Simulation summary

## ordered TaW₀.₂Mo₀.₈ (110) in P4/mmm, 9.0 Å thick film
GGA-PBEsol results
remark: doubtful
DOS within ~0.2 eV of EF: 0.765 states/eV per atom

## barium palladium antimonide (BaPd₂Sb₂), (100) film, thickness ≈ 7 Å, Pt substituted for the outermost Pd
optB88-vdW results
DOS within ~0.2 eV of EF: 0.634 states/eV per atom